First-principles data

Q: What does DFT-r2SCAN give for substitutional Sn on the Cu site in amorphous Cu50Ta50 (avg. over sites) (remark: not checked against measurements; a learned potential made the glass; only 1 site gave a value; sites were chosen for an easy hop of the host's atom)?
A: The binding energy to a neighboring Cu vacancy (positive = attractive) is 0.07 eV and the hopping barrier to a neighbouring vacant Cu site is 1.05 eV.

Q: What does PBEsol on r2SCAN geometries give for substitutional Ru on the Cu site in amorphous Cu50Zr50 (avg. over sites) (remark: not checked against measurements; a learned potential made the glass; only 1 site gave a value; sites were chosen for an easy hop of the host's atom)?
A: The binding energy to a neighboring Cu vacancy (positive = attractive) is 0.19 eV.